Calculated properties

## YSc₂AlN₄ (No. 10)
DFT-PBEsol results
shear modulus (VRH average): 137.6 GPa
E_VRH: 336.1 GPa
νH: 0.221
longitudinal wave speed cL in a polycrystal: 8.982 km/s
transverse wave speed cT in a polycrystalline solid: 5.375 km/s

## Hf₃ZrN₄ (No. 12), uniaxially strained by +2% along [001], zero transverse strain
DFT-PBEsol results
average distance from each atom to its closest neighbor: 2.249 Å
shortest Hf–neighbor distance in the first coordination shell: 2.232 Å
longest Hf–X distance (X = first-shell neighbor): 2.274 Å

## Al₄Br₇ (No. 166)
HSE06@PBE results
calculated direct band gap: 3.239 eV

## Ba₂ZrSnO₆ (No. 123)
DFT-PBE results
mass per unit volume: 6.460 g/cm³
average distance from each atom to its closest neighbor: 2.275 Å
cell length a: 5.939 Å
c: 4.231 Å
⟨d⟩ from the Zr site to its 6 NNs: 2.109 Å

## Ag₄PdNiSn₂ (No. 6)
DFT-PBE results
mean density of states in a window of roughly ±0.2 eV centred on EF: 0.429 states/eV per atom

## SrSc₂NbO₆ (No. 155)
SevenNet-l3i5 (machine-learned potential) results
enthalpy of formation: -2.90 eV per atom

## ZnGeN2 (P-6m2)
PBE+D3(BJ) results
mean density of states in a window of roughly ±0.2 eV centred on EF: 0.389 states/eV per atom
mean magnitude of the group velocity on the Fermi surface: 3.413 10⁵ m/s

## In₂GeSiO₇ (No. 8), under biaxial strain of +1.2% in the (001) plane
DFT-PBE results
V/N: 13.1 Å³/atom

## rutile SnO₂ (No. 136)
DFT-PBE results
softest optical mode frequency at q = 0 (negative if unstable): 109.8 cm-1

## RbKLu₂S₄ (No. 12)
DFT-PBE results
enthalpy of formation: -1.84 eV per atom

## CoAl2 (I4/mmm)
DFT-PBE results
remark: without LO-TO splitting
highest-frequency Γ mode without LO–TO splitting: 453 cm-1

## CsKPb₂I₆ (No. 123)
PET-OMAD-S (machine-learned potential) results
V/N: 48.5 Å³/atom

## Au₃Cd₂ (No. 164)
SevenNet-0 (machine-learned potential) results
remark: without LO-TO splitting
highest-frequency Γ mode without LO–TO splitting: 142 cm-1

## PbSiGe₂ (No. 156), +1.2% shear deformation between [11-20] and [1-100]
DFT-PBEsol results
DOS at EF: 0.146 states/eV per atom
energy relative to the unstrained structure: 0.328 meV per atom
stress in shear: 0.348 GPa

## Li₃Ni₄ZnO₈ (No. 166)
PBE+U results
enthalpy of formation: -1.49 eV per atom

## Al₃PAs₂ (No. 156)
PET-MAD-S 1.6+D3(BJ) (machine-learned potential) results
bulk modulus B0: 74 GPa

## Y₂CoAg (No. 123)
DFT-PBEsol results
enthalpy of formation: -0.24 eV per atom

## SrCaCd₄Bi₄ (No. 10)
DFT-r2SCAN results
remark: doubtful
mean density of states in a window of roughly ±0.2 eV centred on EF: 0.038 states/eV per atom

## Ge7Si5 (P3m1)
DFT-PBE results
calculated direct band gap: 0.529 eV

## ZnSiO₃ (No. 44)
DFT-PBE results
cell length a: 2.775 Å
cell length b: 11.02 Å
c: 5.923 Å
mass per unit volume: 5.186 g/cm³
average distance from each atom to its closest neighbor: 1.852 Å
shortest Zn–neighbor distance in the first coordination shell: 2.011 Å
experiment: ZnSiO3 (amorphous): density = 3.86 g/cm³ (glass)

## AlBN₂ (No. 160)
DFT-PBEsol results
V/N: 8.2 Å³/atom

## Ge3N4 (I-43d)
MACE-MPA-0+D3(BJ) (machine-learned potential) results
total-energy difference E − E_P63/m: 61.87 meV per atom

## CoPdSi2 (Pmc21), on the lattice of PtPdSi2
DFT-PBEsol results
mean density of states in a window of roughly ±0.2 eV centred on EF: 0.332 states/eV per atom

## HfZrTiN3 (P3m1)
SevenNet-l3i5 (machine-learned potential) results
V/N: 11.2 Å³/atom